At the HISS level, the (001) facet of Rb₂PdH₂ in I4/mmm (12.7 Å film) shows an electron affinity of 0.48 eV.
At the r2SCAN+D4 level, a sheet of Ga4Se3S in Pmc21 (2 layers) (remark: doubtful) shows an electron affinity of 3.83 eV.
According to PBEsol+D3(BJ), the (100) facet of Mg₂Zn₃S₄Se in I4̄m2 (3.9 Å film) has an electron affinity of 2.95 eV.
According to r2SCAN+D3(BJ), a two-dimensional (2D) nanosheet of beta-As₂Te₃ in R3̄m (2 layers) has an electron affinity of 4.33 eV.
According to HISS, a sheet of HfTeSe4 has an electron affinity of 4.57 eV.
At the DFT-r2SCAN level, the (112̄0) facet of CsAcS₂ in R3̄m (4.4 Å film) shows an electron affinity of 1.48 eV.
According to DFT-HSE06, a two-dimensional (2D) nanosheet of Sn₄PtS₃Se₇ in Cm (2 layers) (remark: doubtful) has an electron affinity of 5.06 eV.
According to r2SCAN+rVV10, a two-dimensional (2D) nanosheet of Sb₆S₄Se₂Te₃ in Cm (2 layers) (remark: doubtful) has an electron affinity of 4.38 eV.
At the optB88-vdW level, the (110) facet of Sr₂PtH₆ in Cmce (10.3 Å film) shows an electron affinity of 1.76 eV.
According to SOGGA, a two-dimensional (2D) nanosheet of CaTlI₃ in P2₁/m (4 layers) has an electron affinity of 2.76 eV.
At the DFT-HSE06 level, the (001) surface of K2NiF4 in I4/mmm (19.4 Å film) (remark: not the ground state; doubtful) shows an electron affinity of 0.58 eV.
According to HSE12, a two-dimensional (2D) nanosheet of Ge₈Se₃STe₄ (remark: doubtful) has an electron affinity of 3.33 eV.
According to DFT-r2SCAN, the (001) surface of ZrSnO4 in C2/c (7.6 Å film) has an electron affinity of 3.67 eV.
At the DFT-HSE06 level, the (11-20) surface of CdHg3Te4 in R3m (11.5 Å film) shows an electron affinity of 4.19 eV.
At the MS0 level, the (110) surface of Fr4TlBr5 in I4 (16.0 Å film) shows an electron affinity of 0.84 eV.
According to DFT-r2SCAN, a two-dimensional (2D) nanosheet of SbTeCl (remark: doubtful) has an electron affinity of 3.90 eV.
According to HSEsol, the (010) facet of Ba₃Mg₂As₄ in C2/m (4.5 Å film) has an electron affinity of 1.90 eV.
According to WC, the (100) surface of GaAlN2 in Pca21 (13.6 Å film) has an electron affinity of 3.45 eV.
According to SG4, the (112̄0) facet of InAl₄As₄Sb in R3m (8.3 Å film) has an electron affinity of 4.07 eV.
In experiments on PbTe (Fm-3m), the electron affinity is 4.7 eV. At the DFT-r2SCAN level, the (110) surface of rock-salt PbTe in Fm-3m (6.8 Å film) shows an electron affinity of 4.44 eV.
At the optB88-vdW level, the (010) surface of LiSnBr3 in P21/m (4.3 Å film) shows an electron affinity of 3.22 eV.
According to DFT-HSE06, the (11-20) surface of LaYCu2O4 in P-3m1 (9.2 Å film) has an electron affinity of 1.23 eV.
According to DFT (LDA), the (001) facet of CsZnBr₃ in C2/m (17.4 Å film) has an electron affinity of 2.22 eV.
At the DFT-r2SCAN level, the (001) facet of K₂MgH₄ in I4/mmm (20.1 Å film) shows an electron affinity of 0.35 eV.
According to DFT-HSE06, the (110) facet of SrCaSn in F4̄3m (13.6 Å film) has an electron affinity of 2.74 eV.
At the DFT-PBEsol level, the (010) surface of Ga2Al2NP3 in Cm (9.1 Å film) shows an electron affinity of 4.45 eV.
At the vdW-DF2 level, a two-dimensional (2D) nanosheet of Hf₃PtS₈ shows an electron affinity of 5.23 eV.
According to DFT-PBEsol, a neutral Co vacancy defect in a sheet of CoFCl (36-atom cell) has an electron affinity of 6.15 eV.
According to r2SCAN+D3(BJ)-ATM, the (010) facet of Ga₂AlAsSe₃ in Cm (7.7 Å film) (remark: doubtful: the cells may differ in a second way, such as a distortion that only some of them made, so their differences needn't come from the stated change) has an electron affinity of 4.03 eV.
According to HSE12, the (100) surface of ZrSnS4 in P21 (18.7 Å film) has an electron affinity of 5.70 eV.
According to DFT-PBEsol, the (010) surface of Pb2HgO2Cl2 in C2/m (9.7 Å film) has an electron affinity of 3.23 eV.
At the HISS level, the (112̄0) facet of In₂Ga₂STe₃ in R3m (4.1 Å film) shows an electron affinity of 4.46 eV.